Simulation summary

[GGA-PBE] YSc (P-6m2), (11-20) surface, 6.9 Å film (remark: doubtful: it includes the strain energy of another functional's geometry): surface energy = 1.16 J/m2